First-principles data

[DFT (PBEsol)] cubic Rb2NbCl6 in Fm-3m, no. 225, bromine incorporated on the chlorine sublattice, 1/24 substitution: electronic density of states near the Fermi level (within about 0.4 eV) = 0.767 states/eV per atom
[r2SCAN meta-GGA] orthorhombic Ti6InBi in Amm2, no. 38, neutral titanium vacancy (site 2 of 4), supercell size: 32 atoms, reference: pure elements: formation enthalpy = 1.36 eV